First-principles data

CdSe (P63mc) was studied in r2SCAN+rVV10 and r2SCAN, where its mean polar LO phonon energy equals 26 meV.

Within r2SCAN meta-GGA, Ba2HfO2S2 (I4/mmm) is found to have a mean polar LO phonon energy of 43 meV.